Simulation summary

r²SCAN gives CoSi2 (Fm-3m) (fluorite-type structure, in shear on (111) along [11-2], other stresses relaxed) (remark: past the first instability in r2SCAN) a min. Si-Si distance at max. stress (neighbors defined at zero strain) of 2.31 Å, a max. Si-Si interatomic distance at max. stress (zero-strain neighbor list) of 3.35 Å, a shortest Co–Si bond length at peak stress among bonds present in the unstrained crystal of 2.3 Å and a maximum Co–Si bond length at peak stress (bonds as defined in the unstrained crystal) of 2.59 Å.